Computed values

Q: What does r2SCAN give for a periodically ordered alloy containing 1 P_Ge per 16 Ge lattice sites in Ge (germanium) (Fd3̄m) (neutral Ge15P cell of symmetry F-43m, in shear on (111) along [11-2], other stresses relaxed)?
A: The shear-induced dilatation at 1.4% shear strain is 0.1 %, the shear-induced dilatation at 3.5% shear strain is 0.1 %, the shear-induced dilatation at 7% shear strain is -0.2 %, the shear-induced dilatation at 10.5% shear strain is -0.6 %, the shear-induced dilatation at 14% shear strain is -1.0 % and the shear-induced dilatation at 17.5% shear strain is -1.3 %.

Task: estimate the r2SCAN result for CdSe (cadmium selenide) (P6₃mc) (wurtzite structure, in tension along [10-10], other stresses relaxed).
Answer: ΔV/V0 at 1% tensile strain 0.3 %, ΔV/V0 at 2.5% tensile strain 0.7 %, ΔV/V0 at 5% tensile strain 1.3 %, ΔV/V0 at 7.5% tensile strain 1.8 %, ΔV/V0 at 10% tensile strain 2.4 % and ΔV/V0 at 12.5% tensile strain 3.0 %

Q: What does r2SCAN give for ZnO (zinc oxide) (P6₃mc) (wurtzite structure, under a constant hydrostatic pressure of 8 GPa, in tension along [2-1-10], other stresses relaxed, stress and strain counted from the hydrostatic state)?
A: The ΔV/V0 at 13.1% tensile strain is -1.6 %, the ΔV/V0 at 13.8% tensile strain is -2.0 %, the ΔV/V0 at 15% tensile strain is -2.9 % and the ΔV/V0 at 17.5% tensile strain is -5.8 %.

Q: What does r2SCAN give for SiC (silicon carbide) (F4̄3m) (under a constant hydrostatic pressure of 4 GPa, in tension along [100], other stresses relaxed, stress and strain counted from the hydrostatic state)?
A: The ΔV/V0 at 1% tensile strain is 0.5 %, the ΔV/V0 at 2.5% tensile strain is 1.3 %, the ΔV/V0 at 5% tensile strain is 2.7 %, the ΔV/V0 at 7.5% tensile strain is 4.2 %, the ΔV/V0 at 10% tensile strain is 5.9 % and the ΔV/V0 at 12.5% tensile strain is 7.7 %.

Q: What does r2SCAN give for ZrC (Fm-3m) (in tension along [100], other stresses relaxed) (remark: past the first instability in r2SCAN)?
A: The ΔV/V0 at 10% tensile strain is 6.7 %, the ΔV/V0 at 12.5% tensile strain is 8.5 %, the ΔV/V0 at 15% tensile strain is 10.3 %, the ΔV/V0 at 17.5% tensile strain is 12.2 %, the ΔV/V0 at 20% tensile strain is 14.2 % and the ΔV/V0 at 22.5% tensile strain is 16.2 %.

Q: What does r2SCAN give for Cu3Sn (Pmmn) (D0a structure, axes b < c < a, in shear on (001) along [010], other stresses relaxed)?
A: The shear-induced dilatation at 1.4% shear strain is 0.0 %, the shear-induced dilatation at 3.5% shear strain is 0.1 %, the shear-induced dilatation at 7% shear strain is 0.2 %, the shear-induced dilatation at 10.5% shear strain is 0.6 %, the shear-induced dilatation at 12.2% shear strain is 0.8 % and the shear-induced dilatation at 12.8% shear strain is 0.8 %.

Task: estimate the r2SCAN result for ZrN (zirconium nitride) (Fm3̄m) (in biaxial tension in (110), equal strains in the plane, free along its normal) (remark: past the first instability in r2SCAN).
Answer: ΔV/V0 at 22% biaxial strain 35.5 %, ΔV/V0 at 24% biaxial strain 39.3 %, ΔV/V0 at 26% biaxial strain 43.2 %, ΔV/V0 at 28% biaxial strain 46.8 % and ΔV/V0 at 30% biaxial strain 50.0 %

Q: What does r2SCAN give for Mo₃Si (trimolybdenum silicide) (Pm3̄n) (Cr3Si-type structure, in shear on (011) along [100], other stresses relaxed)?
A: The shear-induced dilatation at 1.4% shear strain is 0.0 %, the shear-induced dilatation at 3.5% shear strain is 0.0 %, the shear-induced dilatation at 7% shear strain is 0.2 %, the shear-induced dilatation at 10.5% shear strain is 0.4 %, the shear-induced dilatation at 14% shear strain is 0.7 % and the shear-induced dilatation at 17.5% shear strain is 1.2 %.